Computed values

Compound & Space group & Functional & Formation energy [eV per atom] \\
\hline
CaZr$_4$As$_5$ & R$\bar{3}$m & r²SCAN & -1.34 \\